Computed values

formula & system & method & remark & result \\
\hline
gaseous LaCl2(OMe)⁻ & doublet, anion of: dichloro(methoxo)lanthanum & ωB97X-D3(BJ) & - & zero-point vibrational energy 1.143 eV; lowest normal-mode frequency (harmonic) 18 cm⁻¹; ω$_{max}$ (harmonic) 3015 cm⁻¹ \\
gaseous Mo(C4H6)(CO)2 & name: (butadiene)dicarbonylmolybdenum & ωB97X-D3(BJ) & - & zero-point vibrational energy 2.860 eV \\
gaseous RhCp(OH2)⁻ & quartet, in loosely held pieces, anion of: aqua(cyclopentadienyl)rhodium & ωB97X-D3(BJ) & - & zero-point vibrational energy 2.869 eV \\
gaseous NbO2⁻ & singlet, anion of: niobium dioxide & ωB97X-D3(BJ) & - & zero-point vibrational energy 0.139 eV \\
gaseous Hf(NH2)2⁺ & doublet, cation of: diamidohafnium & ωB97X-D3(BJ) & - & zero-point vibrational energy 1.327 eV; lowest normal-mode frequency (harmonic) 60 cm⁻¹; ω$_{max}$ (harmonic) 3609 cm⁻¹ \\
gaseous HfCpH3 & name: (cyclopentadienyl)trihydridohafnium & ωB97X-D3(BJ) & - & zero-point vibrational energy 2.793 eV \\
gaseous AlCl(NHMe)⁺ & singlet, cation of: chloro(methylamido)aluminium & ωB97X-D3(BJ) & - & zero-point vibrational energy 1.540 eV; lowest normal-mode frequency (harmonic) 89 cm⁻¹; ω$_{max}$ (harmonic) 3595 cm⁻¹ \\
gaseous Ta(OH)⁺ & quartet, cation of: hydroxotantalum & ωB97X-D3(BJ) & a ground state's spin is unsure & zero-point vibrational energy 0.343 eV \\
gaseous Cu(acac)(CO)⁺ & doublet, cation of: (acetylacetonato)(carbonyl)copper & ωB97X-D3(BJ) & - & zero-point vibrational energy 3.233 eV \\
gaseous IrCl2Br2⁺ & singlet, cation of: dibromodichloroiridium & ωB97X-D3(BJ) & - & zero-point vibrational energy 0.118 eV; lowest normal-mode frequency (harmonic) 55 cm⁻¹; ω$_{max}$ (harmonic) 464 cm⁻¹ \\
gaseous Mg(allyl)⁻ & singlet, anion of: (allyl)magnesium & ωB97X-D3(BJ) & - & zero-point vibrational energy 1.830 eV \\
gaseous Fe(CO)4(NCMe)⁺ & doublet, cation of: (acetonitrile)tetracarbonyliron & ωB97X-D3(BJ) & - & zero-point vibrational energy 2.203 eV \\
gaseous Mg(NMe2)2 & name: bis(dimethylamido)magnesium & ωB97X-D3(BJ) & - & zero-point vibrational energy 4.433 eV \\
gaseous Ru(EtCp)(dmpd)⁺ & doublet, cation of: (2,4-dimethylpentadienyl)(ethylcyclopentadienyl)ruthenium (DER) & ωB97X-D3(BJ) & - & zero-point vibrational energy 8.316 eV \\
gaseous BHBr⁻ & singlet, anion of: bromohydridoboron & ωB97X-D3(BJ) & - & zero-point vibrational energy 0.224 eV \\
gaseous Co(EtCp)H & name: (ethylcyclopentadienyl)hydridocobalt & ωB97X-D3(BJ) & - & zero-point vibrational energy 3.996 eV \\